We ran r2SCAN-D4//ωB97X-D3(BJ) on gaseous RuO2Br (name: bromodioxoruthenium) (remark: not checked against measurements; a ground state's spin is unsure) and found that its adiabatic ionisation potential (AIP) is 9.98 eV.
We ran B2GP-PLYP-D3(BJ)//ωB97X-D3(BJ) on gaseous MoHF4 (name: tetrafluorohydridomolybdenum) (remark: not checked against measurements; lacks the spin-orbit correction) and found that its adiabatic ionisation energy to the rearranged cation is 9.36 eV.
When gaseous Mo(CO)2(PH3) (name: dicarbonyl(phosphine)molybdenum) is calculated with B2GP-PLYP-D3(BJ)//ωB97X-D3(BJ) (remark: not checked against measurements; a ground state's spin is unsure), the adiabatic ionisation potential (AIP) is 7.30 eV.
When gaseous GeCp (name: (cyclopentadienyl)germanium) is calculated with ωB97M-V//ωB97X-D3(BJ) (remark: not checked against measurements), the adiabatic ionisation potential (AIP) is 4.95 eV.
When gaseous i-C3F7CN (name: heptafluoroisobutyronitrile) is calculated with r2SCAN-D4//ωB97X-D3(BJ) (remark: not checked against measurements; DFT may falsely share the charge between the ion's pieces), the adiabatic ionization energy (the cation is much stretched) is 11.82 eV.
When gaseous SnCl2(NCO) (name: dichloro(isocyanato)tin) is calculated with ωB97M-V//ωB97X-D3(BJ) (remark: not checked against measurements), the adiabatic ionisation potential (AIP) is 8.62 eV.
When gaseous RhClBr2 (name: dibromochlororhodium) is calculated with PBE0-D3(BJ)//ωB97X-D3(BJ) (remark: not checked against measurements; a ground state's spin is unsure; the ion may have a lower form), the adiabatic ionisation potential (AIP) is 9.35 eV.
When gaseous C8H11 (SMILES [CH]1/C=C\CC/C=C\C1) is calculated with ωB97M-V//ωB97X-D3(BJ) (remark: not checked against measurements), the adiabatic ionisation potential (AIP) is 6.75 eV.
When gaseous PH2Br (name: bromophosphine) is calculated with PBE0-D3(BJ)//ωB97X-D3(BJ) (remark: not checked against measurements), the adiabatic ionisation potential (AIP) is 9.39 eV, the EA (adiabatic) is 0.98 eV and the first VDE of the corresponding monoanion is 2.51 eV.
When gaseous MoCp(CO)2 (name: dicarbonyl(cyclopentadienyl)molybdenum) is calculated with ωB97M-V//ωB97X-D3(BJ) (remark: a ground state's spin is unsure), the adiabatic ionisation potential (AIP) is 6.78 eV.
When gaseous CCl4 (name: carbon tetrachloride) is calculated with ωB97M-V//ωB97X-D3(BJ) (remark: not checked against measurements), the adiabatic ionisation potential (AIP) for forming the cation as weakly bound fragments is 10.73 eV, the adiabatic electron affinity (anion strongly elongated) is 1.04 eV and the vertical detachment energy (VDE) of the highly stretched anion is 2.96 eV.
We ran B2GP-PLYP-D3(BJ)//ωB97X-D3(BJ) on gaseous ScF3 (name: scandium trifluoride) (remark: this method's mean absolute error is over its lab check's limit) and found that its adiabatic ionisation potential (AIP) is 13.22 eV.
We ran PBE0-D3(BJ)//ωB97X-D3(BJ) on gaseous CHClBr2 (name: dibromochloromethane) (remark: not checked against measurements) and found that its adiabatic ionisation energy to the rearranged cation is 9.97 eV, its EA_ad (anion is a loosely bound fragment complex) is 1.35 eV and its vertical detachment energy (VDE) of the anion as a loosely bound fragment complex is 3.61 eV.
When gaseous GaH2(OtBu) (name: (tert-butoxo)dihydridogallium) is calculated with r2SCAN-D4//ωB97X-D3(BJ) (remark: not checked against measurements), the adiabatic ionisation potential (AIP) is 8.72 eV, the EA (adiabatic) is 0.38 eV and the first VDE of the corresponding monoanion is 1.25 eV.
When gaseous Ir(OMe) (name: methoxoiridium) is calculated with CCSD(T)//ωB97X-D3(BJ) (remark: not checked against measurements), the adiabatic ionisation potential (AIP) is 8.34 eV and the EA_vert is 1.36 eV.
We ran r2SCAN-D4//ωB97X-D3(BJ) on gaseous GaClI2 (name: chlorodiiodogallium) (remark: not checked against measurements) and found that its adiabatic ionisation potential (AIP) is 9.45 eV and its EA (adiabatic) is 2.18 eV.
When gaseous CN (name: cyano radical) is calculated with B2GP-PLYP-D3(BJ)//ωB97X-D3(BJ), the adiabatic ionisation potential (AIP) is 14.01 eV and the EA (adiabatic) is 4.00 eV.
When gaseous C3F8 (name: octafluoropropane) is calculated with r2SCAN-D4//ωB97X-D3(BJ), the adiabatic ionisation potential (AIP) is 11.73 eV.
We ran ωB97M-V//ωB97X-D3(BJ) on gaseous CHF2CF2 (name: 1,1,2,2-tetrafluoroethyl radical) and found that its adiabatic ionisation potential (AIP) is 8.78 eV and its EA (adiabatic) is 1.66 eV.
When gaseous PCl(SMe) (name: chloro(methanethiolato)phosphorus) is calculated with ωB97M-V//ωB97X-D3(BJ) (remark: not checked against measurements), the adiabatic ionisation potential (AIP) is 7.42 eV.
When gaseous LaCl (name: lanthanum monochloride) is calculated with r2SCAN-D4//ωB97X-D3(BJ) (remark: not checked against measurements; a ground state's spin is unsure), the adiabatic ionisation potential (AIP) is 5.71 eV, the EA_vert is 0.84 eV and the EA (adiabatic) is 0.90 eV.
When gaseous GeF3Cl (name: chlorotrifluorogermane) is calculated with CCSD(T)//ωB97X-D3(BJ) (remark: not checked against measurements), the adiabatic ionisation potential (AIP) is 12.71 eV, the EA_vert is 0.18 eV, the EA (adiabatic) is 1.50 eV and the first VDE of the corresponding monoanion is 3.64 eV.
When gaseous AlCl2(NMe2) (name: dichloro(dimethylamido)aluminium) is calculated with B2GP-PLYP-D3(BJ)//ωB97X-D3(BJ) (remark: not checked against measurements), the adiabatic ionisation potential (AIP) is 8.43 eV, the EA (adiabatic) is 0.64 eV and the first VDE of the corresponding monoanion is 1.74 eV.
When gaseous GeHI (name: iodogermylene) is calculated with CCSD(T)//ωB97X-D3(BJ) (remark: not checked against measurements), the adiabatic ionisation potential (AIP) is 8.94 eV and the EA (adiabatic) is 1.54 eV.
When gaseous Si(allyl)F2 (name: (allyl)difluorosilicon) is calculated with ωB97M-V//ωB97X-D3(BJ) (remark: not checked against measurements), the adiabatic ionisation potential (AIP) is 7.36 eV.
When gaseous BH2 (name: boron dihydride) is calculated with B2GP-PLYP-D3(BJ)//ωB97X-D3(BJ), the adiabatic ionisation potential (AIP) is 8.21 eV.
When gaseous (CH3)3CNCHCHNC(CH2)(CH3)2 is calculated with ωB97M-V//ωB97X-D3(BJ) (remark: not checked against measurements), the adiabatic ionisation energy to the rearranged cation is 4.47 eV.
We ran PBE0-D3(BJ)//ωB97X-D3(BJ) on gaseous SnCl(NMe2)2 (name: chlorobis(dimethylamido)tin) (remark: not checked against measurements; a ground state's spin is unsure) and found that its adiabatic ionisation potential (AIP) is 7.03 eV.
We ran B2GP-PLYP-D3(BJ)//ωB97X-D3(BJ) on gaseous Rh(NH2)2 (name: diamidorhodium) (remark: not checked against measurements; a ground state's spin is unsure) and found that its adiabatic ionisation potential (AIP) is 7.95 eV and its EA (adiabatic) is 1.23 eV.
We ran B2GP-PLYP-D3(BJ)//ωB97X-D3(BJ) on gaseous CdF2 (name: cadmium difluoride) (remark: not checked against measurements) and found that its adiabatic ionisation potential (AIP) is 12.93 eV, its EA_vert is 0.65 eV, its EA (adiabatic) is 1.37 eV and its first VDE of the corresponding monoanion is 2.53 eV.
We ran B2GP-PLYP-D3(BJ)//ωB97X-D3(BJ) on gaseous MoCl(NMe2) (name: chloro(dimethylamido)molybdenum) (remark: not checked against measurements) and found that its adiabatic ionisation potential (AIP) is 6.87 eV.
When gaseous GeH2FCl (name: chlorofluorogermane) is calculated with CCSD(T)//ωB97X-D3(BJ) (remark: not checked against measurements), the adiabatic ionisation potential (AIP) is 11.52 eV, the EA (adiabatic) is 0.51 eV and the first VDE of the corresponding monoanion is 2.82 eV.